DFT results

## HfZrSn2S8 [C2/m, #12]
PET-OMAD-S (machine-learned potential) results
ΔHf: -0.96 eV atom⁻¹

## TaNiAl2 [I4/mmm, #139]
PBE results
ΔHf: -0.11 eV atom⁻¹